Computed values

Formula	Space group	System	Method	Remark	Result
titanium disilicide (TiSi₂)	Cmcm, orthorhombic	isolated [100] wire in vacuum, 1.47 nm in diameter,, 42 atoms per repeat, as Ti14Si28	RPBE on rescaled r2SCAN geometries	not checked against measurements	excess energy over the bulk crystal (0 K) 0.413 eV/atom; excess energy per nominal surface area (0 K) 1.68 J/m²
TaC	Fm-3m	free-standing 1.79 nm thick (100) film, 8 atomic layers	PBEsol on rescaled r2SCAN geometries	not checked against measurements	excess energy over the bulk crystal (0 K) 0.139 eV/atom; excess energy per nominal surface area (0 K) 1.80 J/m²
Cu2Al3	P-3m1	free-standing 1.16 nm diameter [2-1-10] nanowire, 30 atoms per repeat, as Al18Cu12	r²SCAN	not checked against measurements; magnetic here, unlike the bulk, perhaps spuriously	excess energy over the bulk crystal (0 K) 0.500 eV/atom; excess energy per nominal surface area (0 K) 1.61 J/m²
TaSi2	P6222	free-standing 0.97 nm diameter [10-10] nanowire, 42 atoms per repeat, as Ta14Si28	PBEsol on rescaled r2SCAN geometries	not checked against measurements; partly reconstructed from the ideal cut	excess energy over the bulk crystal (0 K) 0.870 eV/atom; excess energy per nominal surface area (0 K) 2.34 J/m²
ditantalum nitride (Ta₂N)	P3̄m1, trigonal	isolated [21̄1̄0] wire in vacuum, 0.47 nm in diameter,, 4 atoms per repeat, as Ta2N2	RPBE on rescaled r2SCAN geometries	not checked against measurements	excess energy over the bulk crystal (0 K, surplus atoms referred to N2) 1.251 eV/atom; excess energy per nominal surface area (0 K, surplus atoms referred to N2) 1.73 J/m²
niobium metal (Nb)	Im3̄m, cubic	freestanding 1.82-nm-thick (111)-oriented thin film, 19 atomic layers	r²SCAN	not checked against measurements; magnetic here, unlike the bulk, perhaps spuriously	excess energy over the bulk crystal (0 K) 0.311 eV/atom; excess energy per nominal surface area (0 K) 2.48 J/m²